DFT results

wurtzite magnesium selenide
functional: DFT (PBEsol)
E − E_rocksalt: 44.41 meV per atom